Computed values

| crystal | symmetry | case | theory | remark | result |
|---|---|---|---|---|---|
| MnPtSe2S2 | P2/m, monoclinic | - | LDA | not the ground state | highest spin moment of any atom 2.791 Bohr magnetons |
| Zr4MoC4 | I4/m, tetragonal | - | PBEsol | - | average volume per atom 13.3 Å^3/atom |
| Mg2Cd3ZnTe6 | Cm, monoclinic | neutral magnesium vacancy (V_Mg) (site 2 of 2), 36 atoms per supercell | optB86b-vdW | - | computed largest spacing between adjacent energy levels near the Fermi level 1.120 eV; computed energy separation between the highest filled and lowest empty states 0.000 eV |
| Fe4Co3PtNi2 | Amm2, orthorhombic | (010) slab, thickness t = 7.2 Å | HSE06 | doubtful: it includes the strain energy of another functional's geometry | specific surface energy 1.94 J/m2 |